TaZn2Ga4 (#139), Pb substituting for Ga (Pb_Ga), substitution level 1/16 by r2SCAN+SOC => average DOS within approximately ±0.4 eV of the Fermi level 0.362 states/eV per atom
Pd2Si (P-62m) by DFT-HSE06 => average DOS within approximately ±0.4 eV of the Fermi level 0.168 states/eV per atom
ZnGa3Al12 (#123), neutral Al monovacancy (V_Al) (site 2 of 5), 32-atom host supercell by DFT (LDA) => average DOS within approximately ±0.4 eV of the Fermi level 0.400 states/eV per atom
ScRhCu4 (#216) by DFT-HSE06 => average DOS within approximately ±0.4 eV of the Fermi level 0.483 states/eV per atom
Hf2Zr2Al3 (#191) by DFT-HSE06 => average DOS within approximately ±0.4 eV of the Fermi level 0.408 states/eV per atom
Ca2Pd9Bi (#123), neutral Pd monovacancy (V_Pd) (site 3 of 4), 24-atom host supercell by DFT-PBEsol => average DOS within approximately ±0.4 eV of the Fermi level 0.597 states/eV per atom
ZrNi5Al4 (#123) by DFT-HSE06 => average DOS within approximately ±0.4 eV of the Fermi level 0.408 states/eV per atom
Co2AuSi4 (#166), Ag substituting for Au (Ag_Au), substitution level 1/4 by rev-vdW-DF2 => average DOS within approximately ±0.4 eV of the Fermi level 0.385 states/eV per atom
TaNb2W4Mo (Pmmm), neutral W-on-Nb antisite, 32-atom cell by DFT-HSE06 => average DOS within approximately ±0.4 eV of the Fermi level 0.403 states/eV per atom
SrPtZn (#129) by r2SCAN+SOC => average DOS within approximately ±0.4 eV of the Fermi level 0.336 states/eV per atom
HfZr3Ti2N4 (#8) by DFT-r2SCAN => average DOS within approximately ±0.4 eV of the Fermi level 0.409 states/eV per atom, alloy formation enthalpy from the C2/m parent compounds Zr2TiN2 and Hf2TiN2 -0.795 meV/atom
BaRhIrSn2 (#119) by DFT-HSE06 => average DOS within approximately ±0.4 eV of the Fermi level 0.292 states/eV per atom
HfWO4 (#129) by r2SCAN+rVV10 => average DOS within approximately ±0.4 eV of the Fermi level 0.684 states/eV per atom
MgFePd6 (P4/mmm) by DFT-r2SCAN => average DOS within approximately ±0.4 eV of the Fermi level 0.723 states/eV per atom, spin polarisation near the Fermi level -21.24 %, largest atomic spin magnetic moment 3.467 μ_B
LuPdAl (#157) by BLYP => average DOS within approximately ±0.4 eV of the Fermi level 0.627 states/eV per atom
Eu2Zn4SiGe3 (#38) by BLYP+U+SOC => average DOS within approximately ±0.4 eV of the Fermi level 0.303 states/eV per atom, largest atomic spin magnetic moment 6.705 μ_B, largest orbital moment magnitude on any atom 0.030 μ_B
RhCu2Al4 (#65), neutral Cu-on-Rh antisite (Cu_Rh), 42-atom host supercell by DFT-r2SCAN => average DOS within approximately ±0.4 eV of the Fermi level 0.209 states/eV per atom
Ca2Rh3P (#166), Pd substituting for Rh (Pd_Rh), substitution level 1/12 by DFT-PBEsol => average DOS within approximately ±0.4 eV of the Fermi level 0.480 states/eV per atom
In4S3Se2Te (#8) by r2SCAN+D3(BJ) => average DOS within approximately ±0.4 eV of the Fermi level 0.057 states/eV per atom
Ta4AlC3 (P63/mmc), Ru substituting for Ta (6-fold site), 3.12% Ru by DFT-HSE06 => average DOS within approximately ±0.4 eV of the Fermi level 0.240 states/eV per atom
Pd3AuP8 (#148), neutral Au-on-Pd antisite (Au_Pd), 24-atom host supercell by DFT-r2SCAN => average DOS within approximately ±0.4 eV of the Fermi level 0.390 states/eV per atom
rutile-type iridium dioxide, S substituting for O (S_O), substitution level 1/16 by DFT-PBEsol => average DOS within approximately ±0.4 eV of the Fermi level 0.458 states/eV per atom
CaCu3Ir4O12 (#204), Ni substituting for Cu (Ni_Cu), substitution level 1/6 by DFT-PBEsol => average DOS within approximately ±0.4 eV of the Fermi level 0.680 states/eV per atom
NbCo4Ag (#216) by rMGGAC => average DOS within approximately ±0.4 eV of the Fermi level 0.893 states/eV per atom, spin polarisation near the Fermi level -47.31 %, largest atomic spin magnetic moment 1.747 μ_B
WTiMo2S8 (#44), neutral W-on-Mo antisite (W_Mo), 24-atom host supercell by DFT (LDA) => average DOS within approximately ±0.4 eV of the Fermi level 0.295 states/eV per atom
Ta2WGe3Si3 (#5) by DFT-r2SCAN => average DOS within approximately ±0.4 eV of the Fermi level 0.274 states/eV per atom
MoAl12 (#204), vanadium substituting for Mo, substitution level 1/4 by DFT-r2SCAN (remark: doubtful) => average DOS within approximately ±0.4 eV of the Fermi level 0.350 states/eV per atom
Sc2Fe3Al (#194), Ta substituting for Sc (Ta_Sc), substitution level 1/12 by DFT (LDA) => average DOS within approximately ±0.4 eV of the Fermi level 1.020 states/eV per atom, spin polarisation near the Fermi level -12.22 %, total magnetic moment per cell 20.62 μ_B, largest atomic spin magnetic moment 1.463 μ_B
ScPd2Ni (#123), neutral Ni-on-Sc antisite (Ni_Sc), 32-atom host supercell by DFT-r2SCAN => average DOS within approximately ±0.4 eV of the Fermi level 0.701 states/eV per atom, spin polarisation near the Fermi level -51.39 %, total magnetic moment per cell 5.614 μ_B, largest atomic spin magnetic moment 1.138 μ_B
Fe4SiGe3 (#229) by DFT-HSE06 => average DOS within approximately ±0.4 eV of the Fermi level 0.115 states/eV per atom
Ga8N3As4Sb (P3m1) by MGGAC => average DOS within approximately ±0.4 eV of the Fermi level 0.064 states/eV per atom
L10 manganese aluminum, Fe substituting for Al (Fe_Al), substitution level 1/16 by HSE12s => average DOS within approximately ±0.4 eV of the Fermi level 0.353 states/eV per atom, spin polarisation near the Fermi level -51.39 %, largest atomic spin magnetic moment 3.969 μ_B